DFT results

At the r2SCAN meta-GGA level, Zn3TeO6 (R-3) shows an E_form of -1.44 eV per atom. At the r2SCAN+rVV10 level, LiAgI2 (lithium silver iodide) (I41/amd, no. 141) shows an E_form of -0.80 eV per atom. According to r2SCAN meta-GGA, MoGa4 (Im-3m) has an E_form of -0.17 eV per atom. According to r2SCAN+rVV10, delafossite AgRhO2 (R-3m) has an E_form of -0.74 eV per atom. At the r2SCAN meta-GGA level, RhPdIn2 (Fm-3m) shows an E_form of -0.51 eV per atom. According to r2SCAN meta-GGA, NaAgSc2O4 (sodium silver scandium oxide) (P-3m1, no. 164) has an E_form of -2.81 eV per atom. According to r2SCAN meta-GGA, Sr3H2(BH4)2F2 (C2/m, no. 12) has an E_form of -1.14 eV per atom. According to r2SCAN meta-GGA, CeFe2Si2 (cerium iron silicide) (I4/mmm, no. 139) (spin polarization neglected) has an E_form of -0.46 eV per atom. At the r2SCAN meta-GGA level, Cs6Al4O9 (cesium aluminum oxide) (R-3m, no. 166) shows an E_form of -2.51 eV per atom. According to r2SCAN+rVV10, ThPtGaGe2 (thorium platinum gallium germanide) (I4mm, no. 107) has an E_form of -0.72 eV per atom. At the r2SCAN+rVV10 level, KLiWO4 (potassium lithium tungsten oxide) (P63, no. 173) shows an E_form of -2.39 eV per atom. According to vdW-DF-cx, Zn2TeSe (P-4m2) has an E_form of -0.50 eV per atom.